β-trisilicon tetranitride [P6<sub>3</sub>/m, No. 176], N vacancy (V<sub>N</sub>), charge +2, spin 1/2, on the N site with 3 Si at a mean 1.73 Å, about Cs symmetry, nucleus: N with 3 Si at 1.68 to 1.76 Å, 1.68 Å from the atom with the most spin, mean of 2 alike by HSE06 (remark: this charge is never the stable one) -> smallest-magnitude principal value of the ¹⁴N hyperfine tensor 10.6 MHz, intermediate-magnitude principal value of the ¹⁴N hyperfine tensor 10.8 MHz, A(¹⁴N) principal value (largest in magnitude) 17.2 MHz, core contribution to A<sub>iso</sub>(¹⁴N) -1.92 MHz